First-principles data

| crystal | space group | case | functional | result |
|---|---|---|---|---|
| CAl4Cl6O | R3m, No. 160 | - | LDA | ΔHf -1.02 eV/atom |
| Pd3Pt3Ge8 | Pm | Pm order with 75% unlike pairs | PET-OMat-S (machine-learned potential) | Debye temperature derived from elastic moduli 217.0 K |
| C4H10N2S4 | P21/c | - | PET-OMAD-S+D3(BJ) (machine-learned potential) | lowest Γ-point phonon frequency excluding acoustic modes (imaginary reported as negative) 55.52 1/cm |
| MnSO4 | Cmcm, No. 63 | +3% shear deformation between [010] and [100] | mBJ | net magnetic moment μ 0.83 μB/atom |
| Rh4Co4Hg4Al3Ga | P-43m | at 6 GPa | PBEsol | net magnetic moment μ 0.04 μB/atom |
| C13H10N4S5 | C2, No. 5 | at a pressure of 2 GPa | PET-OMat-S+D3(BJ) (machine-learned potential) | cell volume per atom 10.8 A^3/atom |
| Sr-Pd-In-Ga compound SrPdIn3Ga | Cm, No. 8 | [010] axis strained by -1.5%, remaining dimensions unchanged | r²SCAN | mean NN distance 2.811 Å; shortest Pd–neighbor distance in the first coordination shell 2.534 Å; longest center-to-vertex distance in the Pd coordination polyhedron 2.808 Å |
| GaSeCl | Pmmn | - | MACE-MPA-0+D3(BJ) (machine-learned potential) | ΔHf -0.81 eV/atom |